First-principles data

Q: What does revTPSS give for W<sub>2</sub>RuNi [P4/mmm]?
A: The formation energy per atom is 0.0 eV atom⁻¹.

Q: What does DFT-PBEsol give for Y2Sc2InN5 [R3m]?
A: The formation energy per atom is -1.5 eV atom⁻¹.

Task: estimate the DFT (LDA) result for CaMn<sub>2</sub>Si<sub>2</sub>N [I4/mmm] (remark: not the ground state; doubtful: it includes the strain energy of another functional's geometry).
Answer: formation energy per atom -0.6 eV atom⁻¹

Q: What does rev-vdW-DF2 give for GeSSe [P2<sub>1</sub>/m]?
A: The formation energy per atom is -0.2 eV atom⁻¹.

Task: estimate the hybrid DFT (HSE06) result for Cd<sub>4</sub>Zn<sub>3</sub>S<sub>5</sub>Te<sub>2</sub> [R3m].
Answer: formation energy per atom -0.7 eV atom⁻¹

Q: What does DFT-PBEsol give for In<sub>2</sub>Ga<sub>2</sub>NAs<sub>3</sub> [P3m1]?
A: The formation energy per atom is 0.0 eV atom⁻¹.

Q: What does hybrid DFT (HSE06) give for Ta6Cr2FeCo3 [Immm]?
A: The formation energy per atom is 0.0 eV atom⁻¹.

Task: estimate the LAK result for Pb₂Sn₂TeSSe₂ [No. 6] (remark: doubtful: it includes the strain energy of another functional's geometry).
Answer: formation energy per atom -0.5 eV atom⁻¹

Task: estimate the DFT (LDA) result for NbRh<sub>3</sub>In<sub>2</sub> [P4/mmm] (remark: doubtful: it includes the strain energy of another functional's geometry).
Answer: formation energy per atom -0.4 eV atom⁻¹

Task: estimate the r²SCAN+rVV10 result for KTlSr2Br6 [R3].
Answer: formation energy per atom -2.2 eV atom⁻¹

Task: estimate the DFT (r2SCAN) result for ScRuCoP<sub>2</sub> [I-4m2].
Answer: formation energy per atom -1.0 eV atom⁻¹

Task: estimate the DFT (r2SCAN) result for AgSn<sub>2</sub> [R-3m].
Answer: formation energy per atom 0.1 eV atom⁻¹